Compound & Symmetry & Case & Method & Remark & Formation enthalpy [eV] \\
\hline
CdZn2S2Te & P3m1 & neutral Cd vacancy, 24-atom cell, from the pure elements & LDA & doubtful: it includes the strain energy of another functional's geometry & 2.99 \\
trigonal LuCuAl & P31m & neutral point defect Al_{Lu}, relative to the pure elements, supercell of 27 atoms & AM05 & doubtful: it includes the strain energy of another functional's geometry & 1.29 \\
monoclinic TiGe₃O₈ & P2/m & neutral point defect Oᵢ, relative to the pure elements, supercell of 48 atoms & PBEsol & - & 2.38 \\
monoclinic GaB₂As₂Sb & Cm & neutral point defect Fᵢ, relative to the pure elements, supercell of 30 atoms & PET-MAD-S 1.6 (machine-learned potential) & - & -1.94 \\
monoclinic MgCd₅S₂Te₄ & Cm & neutral point defect Vac_{Te} (site 3 of 4), relative to the pure elements, supercell of 24 atoms & r²SCAN & - & 2.70 \\
hexagonal WMo₃S₄Se₄ & P6̄m2 & neutral point defect Se_{Mo} (next to 6 S), relative to the pure elements, supercell of 36 atoms & rev-vdW-DF2 & - & 5.59 \\
tetragonal Ti₅TaSb₂ & P4̄m2 & neutral point defect Ta_{Ti} (site 1 of 2), relative to the pure elements, supercell of 32 atoms & HSE06 & doubtful: it includes the strain energy of another functional's geometry & 0.37 \\
monoclinic Sr₃La₃Si₄ & C2 & neutral point defect Sr_{La} (site 1 of 2), relative to the pure elements, supercell of 30 atoms & r²SCAN & - & 0.78 \\
YSc3Al2N6 & P2/m & neutral Al vacancy, 24-atom cell, from the pure elements & PBEsol & doubtful: a reported test of magnetic order or of stability may not show what is said of it & 6.85 \\
hexagonal Mo₂Ir₃Rh₃ & P6̄m2 & neutral point defect Nᵢ, relative to the pure elements, supercell of 24 atoms & r²SCAN & - & 2.29 \\
orthorhombic Cs₂TiSb₂ & Ibam & neutral point defect Vac_{Cs}, relative to the pure elements, supercell of 30 atoms & PBEsol & - & 1.87 \\
Sr4ZnIn & P4/mmm & neutral B interstitial, 24-atom cell, from the pure elements & r²SCAN & - & 1.36 \\